Simulation summary

## CH3-treated Si dangling bond (O3 back-bonded) near the SiO2/4H-SiC interface on the polar faces, depth 4.6 Å from interface 1 into amorphous SiO2, 4H-SiC Si face (0001)
hybrid DFT (HSE06) results
remark: one site in one model; shallow levels aren't counted; a lower structure may be missing
stable charge across the gap of 4H-SiC: 0.00 e